Calculated properties

| formula | case | theory | remark | result |
|---|---|---|---|---|
| dissociation of adsorbed WBr5 into WBr4* and Br* on Si-terminated WSi2(112) (tetragonal phase) bearing 3.2 N(CH3)2 per nm² | simulation cell of 1.24 nm² in the surface plane | r2SCAN+rVV10//rev-vdW-DF2 | the same calculation in rev-vdW-DF2 missed its lab check on clean surfaces' barriers; the barrier may be too high, as the path starts above the reactants' lowest state; the surface itself rearranges; the layer rearranges into a higher form than its reference, and a lower one may exist | activation energy from the adsorbed reactant 0.57 eV; transition-state level on the energy profile, with the gas-phase reactant as zero -1.39 eV; difference in gas-referenced transition-state energy between the covered and clean surfaces (covered − clean) 2.27 eV |
| CoI<sub>2</sub>* → CoI* + I* on Co/Si-terminated CoSi<sub>2</sub>(110) | - | RPBE//rev-vdW-DF2 | DFT didn't follow the whole path | activation energy from the adsorbed reactant 0.09 eV |
| CHCO(ads) → CH(ads) + CO(ads) on Rh(100) | - | r2SCAN+rVV10//rev-vdW-DF2 | the same calculation in rev-vdW-DF2 missed its lab check | activation energy from the adsorbed reactant 0.27 eV |
| the reaction Hf(CH3O)(MeCp)2(CH3)* → Hf(CH3O)(MeCp)2* + CH3* on Si-terminated HfSi(210) (axes b < c < a) | - | r2SCAN+rVV10//rev-vdW-DF2 | the same calculation in rev-vdW-DF2 missed its lab check | activation energy from the adsorbed reactant 0.65 eV; transition-state level on the energy profile, with the gas-phase reactant as zero -1.43 eV |
| reaction NiCpN* → Ni(Cp)* + N* on Al-terminated Ni2Al3(10-11) | - | r2SCAN+rVV10//rev-vdW-DF2 | the same calculation in rev-vdW-DF2 missed its lab check | activation energy from the adsorbed reactant 0.47 eV |
| the reaction Mo(CH2CHCH2)Cp(CO)2* → Mo(cyclo[CCHCHCHCH])(CH2CHCH2)(CO)2* + H* on Mo(321) precovered with 1.8 (Cp) per nm² | 1.67 nm² cell | rev-vdW-DF2 | this method missed its lab check on clean surfaces' barriers; an adsorbate's ring lies on the surface, and has nearly left its metal; it may split as it lands | activation energy from the adsorbed reactant 0.96 eV |
| reaction Ni(acac)2* → Ni(CH3C(O)CC(CH3)O)(acac)* + H* on Al/Ni-terminated NiAl(110) precovered with 1.8 CH3CH(CH2)CH3 per nm² | 1.64 nm² cell, acac: acetylacetonate | optB88-vdW//rev-vdW-DF2 | the same calculation in rev-vdW-DF2 missed its lab check on clean surfaces' barriers | activation energy from the adsorbed reactant 2.09 eV; difference in gas-referenced transition-state energy between the covered and clean surfaces (covered − clean) -0.24 eV |
| SiIN(CH<sub>3</sub>)<sub>2</sub>* → SiN(CH<sub>3</sub>)<sub>2</sub>* + I* on Si/Ti-terminated Ti<sub>5</sub>Si<sub>3</sub>(0001) | - | rev-vdW-DF2 | this method missed its lab check; the program warned about an electronic state | activation energy from the adsorbed reactant 0.96 eV |
| the reaction CH3O* → CH3* + O* on Al-terminated D023-ZrAl3(110) | - | optB88-vdW//rev-vdW-DF2 | the same calculation in rev-vdW-DF2 missed its lab check | activation energy from the adsorbed reactant 1.27 eV |
| the reaction CF3CO* → CCF3* + O* on Ir(111) precovered with 5.8 O per nm² | 1.03 nm² cell | optB88-vdW//rev-vdW-DF2 | the same calculation in rev-vdW-DF2 missed its lab check on clean surfaces' barriers; the barrier may be too high, as the path starts above the reactants' lowest state | activation energy from the adsorbed reactant 1.96 eV; reverse activation barrier from the separately adsorbed products 1.68 eV; difference in gas-referenced transition-state energy between the covered and clean surfaces (covered − clean) 0.75 eV |
| the reaction Ru(C6H6)(tmm)* → Ru(tmm)* + C6H6* on Ru(0001) precovered with 7.5 CO per nm² | 1.59 nm² cell, tmm: trimethylenemethane | optB88-vdW//rev-vdW-DF2 | the same calculation in rev-vdW-DF2 missed its lab check on clean surfaces' barriers; DFT didn't follow the whole path | activation energy from the adsorbed reactant 1.02 eV |
| SiH<sub>3</sub>Cl(ads) → SiH<sub>3</sub>(ads) + Cl(ads) on Si-terminated PtSi(011), axes b < a < c, at an F precoverage of 5.1 nm⁻² | 1.58 nm² of surface per periodic cell | RPBE//rev-vdW-DF2 | the reactant is unbound in this method, so this means little | activation energy from the adsorbed reactant 1.90 eV |
| reaction Hf(N(CH3)2)Cp(NH)* → HfCp(NH)* + N(CH3)2* on Hf/N-terminated HfN(100) | - | optB88-vdW//rev-vdW-DF2 | the same calculation in rev-vdW-DF2 missed its lab check | activation energy from the adsorbed reactant 1.32 eV |
| reaction Al(N(CH3)2)2(iPr-amd)* → Al(N(CH3)2)2* + iPr-amd* on Al/Cu-terminated θ-CuAl2(101) | iPr-amd: N,N'-diisopropylacetamidinate | r2SCAN+rVV10//rev-vdW-DF2 | the same calculation in rev-vdW-DF2 missed its lab check; the surface itself rearranges; DFT didn't follow the whole path | activation energy from the adsorbed reactant 1.57 eV; transition-state level on the energy profile, with the gas-phase reactant as zero -0.70 eV |
| reaction Ni(tmeda)(C2H5)Cl* → Ni(tmeda)Cl* + C2H5* on Ni(111) | tmeda: tetramethylethylenediamine | RPBE//rev-vdW-DF2 | the barrier may be too low, as DFT didn't follow the whole path | activation energy from the adsorbed reactant 0.25 eV |
| CO<sub>2</sub>* → CO* + O* on Al/Cu-terminated η2-CuAl(001) (axes b < c < a) | - | rev-vdW-DF2 | this method missed its lab check | activation energy from the adsorbed reactant 0.82 eV; transition-state level on the energy profile, with the gas-phase reactant as zero -0.73 eV |